Computed values

Crystal & Space group & Functional & Result & expt. \\
\hline
chalcopyrite CdSiAs2 & I-42d & r²SCAN+rVV10 & conduction-band density of states effective mass 0.08 m_e; lightest principal electron mass 0.08 m_e; electron effective mass in the heaviest direction 0.09 m_e; energy of the next band above the CBM at the same k-point, relative to the CBM 0.23 eV; hole DOS mass 0.31 m_e; lowest hole effective mass in any crystal direction 0.17 m_e & - \\
CdSb & Pbca & r²SCAN+rVV10 & conduction-band density of states effective mass 0.64 m_e; lightest principal electron mass 0.15 m_e; electron effective mass in the heaviest direction 0.18 m_e; energy of the next band above the CBM at the same k-point, relative to the CBM 0.55 eV; hole DOS mass 0.44 m_e; lowest hole effective mass in any crystal direction 0.13 m_e & electron mass 0.15 m_e (density-of-states), hole mass 0.1 m_e (300 K) \\
Ca3Sb2I6 & R-3m & DFT-r2SCAN & conduction-band density of states effective mass 0.31 m_e; lightest principal electron mass 0.11 m_e; energy of the next band above the CBM at the same k-point, relative to the CBM 1.29 eV; hole DOS mass 2.06 m_e; lowest hole effective mass in any crystal direction 1.75 m_e; vertical energy spacing from the valence band edge to the next band below 0.85 eV & - \\
CaPbBr₄ & P2₁/c & DFT-r2SCAN & conduction-band density of states effective mass 1.07 m_e; lightest principal electron mass 0.73 m_e; electron effective mass in the heaviest direction 3.46 m_e; energy of the next band above the CBM at the same k-point, relative to the CBM 0.16 eV; hole DOS mass 0.90 m_e; lowest hole effective mass in any crystal direction 0.56 m_e & - \\
Tl₂IBr & Amm2 & r²SCAN+rVV10 & conduction-band density of states effective mass 0.51 m_e; lightest principal electron mass 0.30 m_e; electron effective mass in the heaviest direction 0.34 m_e; energy of the next band above the CBM at the same k-point, relative to the CBM 0.79 eV; hole DOS mass 0.86 m_e; lowest hole effective mass in any crystal direction 0.31 m_e & - \\
AgAlSeS & P3m1 & DFT-r2SCAN & conduction-band density of states effective mass 1.40 m_e; lightest principal electron mass 0.29 m_e; electron effective mass in the heaviest direction 0.78 m_e; energy of the next band above the CBM at the same k-point, relative to the CBM 2.36 eV; hole DOS mass 4.55 m_e; lowest hole effective mass in any crystal direction 1.16 m_e & - \\
La4MgO6Te & P4/mmm & DFT-r2SCAN & conduction-band density of states effective mass 2.51 m_e; lightest principal electron mass 1.21 m_e; energy of the next band above the CBM at the same k-point, relative to the CBM 0.96 eV; hole DOS mass 5.33 m_e; lowest hole effective mass in any crystal direction 0.47 m_e; vertical energy spacing from the valence band edge to the next band below 1.35 eV & - \\
Ga₄P₄Se₃S₁₃ & P1 & r²SCAN+rVV10 & conduction-band density of states effective mass 1.30 m_e; lightest principal electron mass 0.75 m_e; electron effective mass in the heaviest direction 3.89 m_e; energy of the next band above the CBM at the same k-point, relative to the CBM 0.42 eV; hole DOS mass 2.43 m_e; lowest hole effective mass in any crystal direction 0.88 m_e & - \\
ZrTiSe₂S₄ & Pm & r²SCAN+rVV10 & conduction-band density of states effective mass 0.99 m_e; lightest principal electron mass 0.10 m_e; electron effective mass in the heaviest direction 10.65 m_e; energy of the next band above the CBM at the same k-point, relative to the CBM 0.44 eV; hole DOS mass 3.03 m_e; lowest hole effective mass in any crystal direction 0.52 m_e & - \\
LiMnBi & P4/nmm & r²SCAN+rVV10 & conduction-band density of states effective mass 3.05 m_e; lightest principal electron mass 1.25 m_e; electron effective mass in the heaviest direction 1.88 m_e; energy of the next band above the CBM at the same k-point, relative to the CBM 0.00 eV; hole DOS mass 1.67 m_e; lowest hole effective mass in any crystal direction 0.62 m_e & - \\
AgMgInCl₆ & P312 & DFT-r2SCAN & conduction-band density of states effective mass 0.58 m_e; lightest principal electron mass 0.61 m_e; electron effective mass in the heaviest direction 0.62 m_e; energy of the next band above the CBM at the same k-point, relative to the CBM 2.14 eV; hole density-of-states effective mass (r2SCAN) 10.76 m_e; lowest hole effective mass in any crystal direction 2.37 m_e & - \\
ZnZrNI3 & Pmmn & r²SCAN+rVV10 & conduction-band density of states effective mass 0.68 m_e; lightest principal electron mass 0.28 m_e; energy of the next band above the CBM at the same k-point, relative to the CBM 1.81 eV; hole DOS mass 3.29 m_e; lowest hole effective mass in any crystal direction 0.31 m_e; vertical energy spacing from the valence band edge to the next band below 0.22 eV & - \\